Computed values

## VPt12Zn3 in P4/mmm
DFT (r2SCAN) results
nearest-neighbour Pt–Pt distance: 2.72 angstrom
minimum V–Pt interatomic distance: 2.72 angstrom
minimum Pt–Zn interatomic distance: 2.73 angstrom

## monoclinic In2Li3O6Pd in #12
DFT (r2SCAN) results
minimum Pd–O interatomic distance: 2.03 angstrom
minimum In–O interatomic distance: 2.15 angstrom
minimum Li–O interatomic distance: 2.16 angstrom

## TiCr2B2 in I4/mmm
DFT (r2SCAN) results
nearest-neighbour B–B distance: 1.71 angstrom
minimum Cr–B interatomic distance: 2.21 angstrom
minimum Ti–B interatomic distance: 2.45 angstrom

## orthorhombic B12CNaP in #46
DFT (r2SCAN) results
minimum B–C interatomic distance: 1.67 angstrom
nearest-neighbour B–B distance: 1.71 angstrom
minimum C–P interatomic distance: 1.88 angstrom
minimum Na–B interatomic distance: 2.58 angstrom